{"formula": "α-quartz SiO2", "sg": "P3221", "case": "vacancy of O, charge -1, spin 1/2, about C1 symmetry, nucleus: O with 2 Si at 1.58 to 1.70 Å, 1.7 Å from the atom with the most spin", "xc": "DD-PBE0 on HSE06 geometries", "remark": "a lower, rearranged state exists", "¹⁷O isotropic hyperfine coupling constant [MHz]": -110, "¹⁷O anisotropic hfi parameter (A∥ − a)/2 [MHz]": -9.64, "¹⁷O nuclear quadrupole coupling e²Qq/h [MHz]": -5.16, "net unpaired spin inside the atomic Voronoi polyhedron [electrons]": 0.078}